{"compound": "Sb6 Se4 Te5", "space_group": "No. 1", "method": "HSE06@PBE", "remark": "doubtful: the step to a band edge, which was taken from another method's bands, may not hold here", "calculated HOMO-LUMO gap [eV]": 0.070}
{"compound": "HfPtSi", "space_group": "Pnma", "method": "PBEsol0", "calculated HOMO-LUMO gap [eV]": 0.000}
{"compound": "N3 Sc2 Y1", "space_group": "No. 63", "system": "O_N (next to 5 Sc and 1 Y), substitution level 1/12", "method": "GGA-PBEsol", "calculated HOMO-LUMO gap [eV]": 0.000}
{"compound": "ordered InSb₀.₂₅As₀.₇₅", "space_group": "No. 111", "system": "Se_As (site 1 of 2), 16.7% Se doping, +3% biaxial strain in the (001) plane", "method": "r²SCAN", "calculated HOMO-LUMO gap [eV]": 0.000}
{"compound": "NaSnSb", "space_group": "P63mc", "system": "neutral Cu interstitial, 24-atom cell", "method": "TPSS", "calculated HOMO-LUMO gap [eV]": 0.000}
{"compound": "Al2 Ga4 N3 P3", "space_group": "No. 156", "system": "Cd_Ga (site 1 of 4), substitution level 1/12", "method": "DFT-LDA", "calculated HOMO-LUMO gap [eV]": 0.000}
{"compound": "GaAlAs2", "space_group": "P3m1", "system": "neutral As vacancy (site 4 of 6), 48-atom cell", "method": "GGA-PBEsol", "remark": "doubtful: the moment doesn't fit the electron count, so bands are partly filled on this k-mesh", "calculated HOMO-LUMO gap [eV]": 0.000}
{"compound": "Li4Mg2SiSn", "space_group": "Cmm2", "method": "GGA-PBE", "calculated HOMO-LUMO gap [eV]": 0.000}
{"compound": "ordered Ge₀.₂₅Si₀.₇₅", "space_group": "No. 156", "system": "neutral Si_Ge (site 3 of 3), 48 atoms per supercell", "method": "GGA-PBEsol", "calculated HOMO-LUMO gap [eV]": 0.195}
{"compound": "ZrSiS", "space_group": "P4/nmm", "system": "Se substituting for S, 1 in 8", "method": "TPSS", "calculated HOMO-LUMO gap [eV]": 0.000}
{"compound": "Al1 As6 In5", "space_group": "No. 156", "system": "neutral V_In (site 5 of 5), 36 atoms per supercell", "method": "rSCAN", "calculated HOMO-LUMO gap [eV]": 0.000}
{"compound": "SnPtS2Se2", "space_group": "P3m1", "system": "neutral Sn-on-Pt antisite, 24-atom cell", "method": "GGA-PBEsol", "calculated HOMO-LUMO gap [eV]": 0.110}
{"compound": "Cd4SSeTe2", "space_group": "R3m", "method": "GGA-PBE", "calculated HOMO-LUMO gap [eV]": 0.074}
{"compound": "ordered Si₀.₅Ge₀.₅", "space_group": "No. 160", "system": "C_Ge (next to 1 Ge and 3 Si), doped with 6.25% carbon", "method": "GGA-PBE", "calculated HOMO-LUMO gap [eV]": 0.000}
{"compound": "ordered Ga₀.₅Al₀.₅As₀.₅Sb₀.₅", "space_group": "No. 160", "system": "Te_As, substitution level 1/7", "method": "GGA-PBE", "calculated HOMO-LUMO gap [eV]": 0.000}
{"compound": "ordered Mg₀.₅Zn₀.₅O", "space_group": "No. 123", "system": "neutral Fᵢ, 32 atoms per supercell", "method": "HSE", "calculated HOMO-LUMO gap [eV]": 2.652, "total magnetic moment per cell [Bohr magnetons]": 1, "largest atomic spin magnetic moment [Bohr magnetons]": 0.657}
{"compound": "ordered PbS₀.₂₅Se₀.₅Te₀.₂₅", "space_group": "No. 47", "system": "Br_S, substitution level 1/4", "method": "GGA-PBEsol", "calculated HOMO-LUMO gap [eV]": 0.000}
{"compound": "Cr1 Ge1 Te3", "system": "neutral V_Cr in a sheet, 30 atoms per supercell", "method": "GGA-PBEsol", "remark": "doubtful: the moment doesn't fit the electron count, so bands are partly filled on this k-mesh", "calculated HOMO-LUMO gap [eV]": 0.000}
{"compound": "ordered LiTa₀.₅Nb₀.₅O₃", "space_group": "No. 146", "system": "Pd_Li (site 2 of 2), substitution level 1/8", "method": "LAK", "calculated HOMO-LUMO gap [eV]": 0.000}
{"compound": "ordered Mg₀.₂₅Hg₀.₂₅Zn₀.₅S", "space_group": "No. 156", "system": "neutral V_Hg, 32 atoms per supercell", "method": "r²SCAN", "calculated HOMO-LUMO gap [eV]": 0.000}
{"compound": "A-type scandium sesquioxide", "system": "N_O (4-fold site), substitution level 1/18", "method": "PBEsol0", "calculated HOMO-LUMO gap [eV]": 3.109, "total magnetic moment per cell [Bohr magnetons]": 1, "largest atomic spin magnetic moment [Bohr magnetons]": 0.509}
{"compound": "Al1 In2 Sb3", "space_group": "No. 156", "system": "neutral V_Al, 24 atoms per supercell", "method": "GGA-PBEsol", "calculated HOMO-LUMO gap [eV]": 0.000}
{"compound": "ordered Sn₀.₁₈₇₅Si₀.₁₈₇₅Ge₀.₆₂₅", "space_group": "No. 44", "method": "DFT-LDA", "calculated HOMO-LUMO gap [eV]": 0.026}
{"compound": "pyrite ferrous disulfide", "space_group": "No. 205", "system": "P_S, doped with 12.5% phosphorus", "method": "GGA-PBE", "calculated HOMO-LUMO gap [eV]": 0.000}